DFT results

At the SCAN+rVV10 level, CoSnCl6 (space group R-3) (remark: doubtful: it includes the strain energy of another functional's geometry) shows a formation energy of -1.06 eV per atom.
At the PBEsol+D3 level, Tl2In3P3S3 (space group Pm) shows a formation energy of -0.22 eV per atom.